hybrid DFT (HSE06) run on a-Ti–O (33.3 at.% Ti and 66.7 at.% O), Ag_{Ti} center, average over sites (remark: this method failed its lab check; a learned potential made the glass) finished: effective U for charge state -2 = 0.23 eV
r2SCAN+rVV10 run on a-Sn0.69In0.19Ga0.12O1.85 (remark: a learned potential made the glass) finished: Born effective charge averaged over Ga atoms = 3.10 e, Born effective charge averaged over In atoms = 3.39 e, Born effective charge averaged over O atoms = -2.08 e, Born effective charge averaged over Sn atoms = 4.10 e
r2SCAN with HSE06's shift run on a-Ti0.61Ta0.39O2.195 (remark: a learned potential made the glass) finished: calculated optical band gap (Tauc) = 4.145 eV, n(633 nm) = 2.294
r2SCAN+rVV10 run on a-In0.79Mg0.21O1.4 (remark: a learned potential made the glass) finished: harmonic phonon specific heat at 500 K = 0.461 kJ/(kg K), harmonic phonon specific heat at 600 K = 0.474 kJ/(kg K)